First-principles data

interstitial O at the coincidence interface of tetragonal MoSi2(110) with N-terminated wurtzite AlN(000-1), most stable interstitial site, one solute atom per 0.71 nm², matched at 4:9 surface cells, rotated by 0.1°, AlN strained by -2.8% and -3.1% | r2SCAN meta-GGA (remark: not checked against measurements; an idealized interface, with no sites tried inside the AlN) | segregation energy from an interstitial site in bulk MoSi2 (negative if bound) -4.64 eV
Al-doped polar orthorhombic Hf₀.₅Zr₀.₅O₂ (Pca2₁) with Al on 6.25% of cation sites and charge-compensating vacancies on 1.56% of O sites, (001) film at +1% biaxial strain, one quasi-random Hf15Zr15Al2O63 cell, single domain, axis 1 the long one and 3 along the polarization as counted from fluorite | r2SCAN meta-GGA (remark: not checked against measurements) | piezoelectric constant d33,f of a clamped film (along its normal) -3.79 pm/V
gaseous Nb(OMe)3⁻, doublet, anion of: trimethoxoniobium | r2SCAN-D4//ωB97X-D3(BJ) | electronic energy of the quartet relative to the doublet 0.06 eV
aqueous conversion of [Al(C2H5O7P2)(OH)(H2O)3]⁻ (octahedral, singlet, ligand bound by 2 phosphoryl O, protonated at alcohol O and phosphoryl O) to [Al(C2H5O7P2)(OH)(H2O)2]⁻ (trigonal bipyramidal, singlet, ligand bound by 2 phosphoryl O, protonated at alcohol O and phosphoryl O), balanced by liquid water; ligand, in any protonation state: 1-hydroxyethane-1,1-diphosphonate | ωB97M-V/SMD//B3LYP-D4 with no outer waters (remark: not checked against measurements) | standard Gibbs energy change at 25 °C 2.0 kJ/mol